With r2SCAN-L, we obtain for Li$_{2}$NbVS$_{4}$ (space group P-6m2) an E$_{f}$ of -1.38 eV atom⁻¹.